DFT results

chalcopyrite AgInSe₂, (110) slab, 8.6-Å-thick slab | PBE+D3 | ionization potential: 5.54 eV
TiV2WO10 [Pmn21] | GGA-PBE | formation energy: -2.34 eV/atom
ReTe₂ [Pa-3, No. 205], (001) slab, 9.8-Å-thick slab | GGA-PBEsol | work function: 4.58 eV
Ta₂WSi₆, film with its surfaces parallel to the (001) planes, ~13 Å slab cut parallel to {0001} of the hexagonal parent structure, with Nb occupying the outermost Ta sites | GGA-PBE | mean distance to the nearest neighbour: 2.554 Å | height between the outermost atoms: 10.99 Å | distance from a replaced site to the nearest atom of the rest of the film: 2.528 Å
MgZn₃SSeTe₂ [Pm, No. 6] | PET-OMat-S (machine-learned potential) | transverse speed of sound in a polycrystal: 2.171 km/s | elastic Debye temperature: 242.2 K
HfTaSi [Pnma, No. 62], (010) slab, 3.6-Å-thick slab | optB88-vdW | work function: 3.95 eV
HfZrO4 [I41/a] | SevenNet-l3i5+D3(BJ) (machine-learned potential) | formation energy: -3.48 eV/atom
InVC₂ [R3m, No. 160], (11-20) slab, 6.8-Å-thick slab | LDA | electron affinity: 4.20 eV
Cs₅KTe₂H₂ [I4/mmm, No. 139] | PBE+D3(BJ) | transverse speed of sound in a polycrystal: 1.585 km/s | elastic Debye temperature: 153.1 K
AgY [Pm-3m] | LDA | density of states within about 0.4 eV of the Fermi level: 0.889 states/eV per atom
ordered TiSi₀.₅Ge₀.₅ [C2/m, No. 12] | GGA-PBEsol | lattice constant a: 4.368 Å | lattice constant b: 3.641 Å | lattice constant c: 7.528 Å | density: 5.469 g/cm³ | mean distance to the nearest neighbour: 2.595 Å | β of the conventional cell: 94.84 °
ordered Ta₀.₅Nb₀.₅N [Amm2, No. 38] | PET-OMat-S (machine-learned potential) (remark: without LO-TO splitting) | highest zone-center phonon: 598 cm-1